DFT results

formula, symmetry, case, theory, remark, result
BrClH4MnO2, "Cm, #8", under uniaxial strain of +0.5% in the [010] direction, GGA-PBE, doubtful, conduction-band effective mass 2.57 m0
rocksalt CSi, "Fm-3m, #225", -, PET-MAD-S 1.6 (machine-learned potential), -, total energy with respect to the P63mc structure (form 1) 795.8 meV per atom